Simulation summary

Within PET-OMat, by classical dynamics, Ba2NdFeO5 (P21/c, No. 14) (temperature: 1600) is found to have a mean linear thermal expansion from 300 K to 1600 K in dynamics under a universal potential of 17.4 10⁻⁶/K.